We ran r²SCAN+rVV10 on Si₀.₀₉As₀.₂₁Sb₀.₄Se₀.₃ glass (remark: a learned potential made the glass) and found that its harmonic heat capacity at 100 K is 0.195 J g⁻¹ K⁻¹, its harmonic heat capacity at 150 K is 0.229 J g⁻¹ K⁻¹, its harmonic heat capacity at 200 K is 0.245 J g⁻¹ K⁻¹, its harmonic heat capacity at 250 K is 0.255 J g⁻¹ K⁻¹, its harmonic heat capacity at 300 K is 0.260 J g⁻¹ K⁻¹ and its harmonic heat capacity at 400 K is 0.266 J g⁻¹ K⁻¹. We ran r²SCAN+rVV10 on amorphous Zr36La26Si26Al12 oxide (remark: a learned potential made the glass) and found that its k_min(300 K) in the Cahill-Pohl model is 0.95 W/m-K, its high-temperature amorphous limit of thermal conductivity (Cahill–Pohl) is 1.1 W/m-K, its longitudinal sound speed cL is 5.39 km s⁻¹ and its transverse speed of sound is 2.80 km s⁻¹.